When ZnSnO3 in R32 is calculated with PBEsol, the bulk modulus is 171 GPa.
We ran SevenNet-l3i5 (machine-learned potential) on Mg3Y3PtCu2 in P-62m (at 4 GPa) (remark: doubtful: it relaxed to a cell whose proportions differ from the given one's by over 8%) and found that its volume is 20.4 Å³ per atom.
When Ti8CoPd3 in No. 123 (+1% (110) biaxial strain) is calculated with PBEsol, the density of states within about 0.4 eV of the Fermi level is 0.827 states/eV per atom, the spin polarisation near the Fermi level is -0.58 %, the energy relative to the unstrained cell is 1.385 meV/atom and the mean in-plane stress, positive in tension is 2.207 GPa.
We ran PBEsol on ZrIrNiSn in No. 160 (+2.4% uniaxial deformation along [11-20], cell otherwise fixed) (remark: doubtful: the cells may differ in a second way, such as a distortion that only some of them made, so their differences needn't come from the stated change) and found that its shortest distance from Zr to its first shell of neighbours is 2.738 Å.
We ran LDA on Sn2ZrS3Te3 in P3m1 (-0.8% uniaxial strain along [11-20]) and found that its calculated band gap is 0.00 eV.
When Ti3TaCd2C2 in No. 156 (at the lattice parameters of Ti3TaIn2C2) is calculated with r2SCAN, the elastic constant C33 is 241.5 GPa, the elastic constant C44 is 60.30 GPa, the Poisson's ratio (Hill average) is 0.248, the longitudinal speed of sound in a polycrystal is 5.568 km/s, the transverse speed of sound in a polycrystal is 3.223 km/s and the elastic Debye temperature is 431.0 K.
When AuSbO2 in No. 166 is calculated with HSE06, the calculated band gap is 0.00 eV.
We ran r2SCAN on Hf6NO in P-3 (+1% biaxial strain in the (0001) plane) and found that its calculated band gap is 0.00 eV.